polar orthorhombic (Pca21) Hf0.5Zr0.5O2 with Ho on 18.8% of the cation sites and compensating vacancies on 4.69% of the O sites, stress-free, one quasi-random Hf13Zr13Ho6O61 cell, single domain, axis 1 the long one and 3 along the polarization as counted from fluorite by hybrid DFT (HSE06) (remark: not checked against measurements; the polar phase is strongly distorted; a more distorted form of the stress-free polar phase is lower) -> piezoelectric modulus d31 1.1 pm/V, piezoelectric modulus d32 -1.3 pm/V, piezoelectric modulus d15 0.6 pm/V, piezoelectric modulus d24 9.2 pm/V